With r2SCAN+rVV10, we obtain for TlCdFBr2 (space group P21/m) an average layer-to-layer distance of 6.747 Å.
With r2SCAN+rVV10, we obtain for HPbOI (space group C2/m) an average layer-to-layer distance of 6.766 Å.
Calculations on Sb4STe5 (space group Cm) with HSE06+D3 yield an average layer-to-layer distance of 10.25 Å.
Calculations on HfSn4SSe9 (space group Cm) with HSE06+D3 yield an average layer-to-layer distance of 6.354 Å.
With r2SCAN+rVV10, we obtain for ordered W0.5Mo0.5S0.5Te1.5 (space group P21/m) an average layer-to-layer distance of 7.030 Å.
With r2SCAN+D3(BJ), we obtain for Hf2TiSnS8 (space group C2/m) an average layer-to-layer distance of 5.878 Å.